According to DFT (r2SCAN), tetragonal Cs10AgAuO4Te2 (space group I4/mmm) has a density of 4.576 g/cm³, a mean distance to the nearest neighbour of 2.776 Å, a lattice constant a of 8.475 Å, a lattice constant c of 19.73 Å, a mean distance from Ag to its 2 nearest neighbours of 2.011 Å and a mean distance from Au to its 2 nearest neighbours of 2.012 Å.
At the DFT (r2SCAN) level, tetragonal Mg8In6AlCd (space group I4/mmm) shows a density of 4.834 g/cm³, a mean distance to the nearest neighbour of 3.099 Å, a lattice constant a of 4.515 Å, a lattice constant c of 34.48 Å, a mean distance from Cd to its 12 nearest neighbours of 3.077 Å and a mean distance from Al to its 12 nearest neighbours of 3.077 Å.